First-principles data

Ti2WAl (P4/mmm) by r²SCAN => density of states within about 0.2 eV of the Fermi level 0.551 states/eV per atom, mean Fermi velocity 4.187 10⁵ m/s, Drude plasma energy (mean over directions) 4.124 eV, Drude plasma energy (in the basal plane) 4.444 eV, Drude plasma energy (along c) 3.396 eV, resistivity times mean free path, ρλ (mean over directions) 13.17 10⁻¹⁶ Ω m²
Rh3P3I5Br (P31m) by vdW-DF2 (remark: without LO-TO splitting) => highest zone-center phonon frequency 370 cm-1
ordered In0.5Ga0.125Al0.375Sb (I-4m2) by r2SCAN+D4 => hole mass (harmonic mean over directions) 0.093 m_e
Na2InAlSe4 (I-4) by LDA => calculated band gap 1.8 eV
CdY2Ag (P4/mmm) by MS2 => volume 25 Å³/atom
Pb4CdSTe4 (R-3m), +2% uniaxial strain along [1-100] by PBEsol => calculated band gap 0.4 eV
ordered W0.5Mo0.5S2 (P-6m2), -3% uniaxial strain along [11-20], other dimensions held by PET-OMAD-S+D3(BJ) (machine-learned potential) => energy relative to the unstrained cell 12.29 meV/atom, uniaxial stress, positive in tension -8.319 GPa
AgPtCu4 (F-43m) by r²SCAN => formation energy 0.0 eV/atom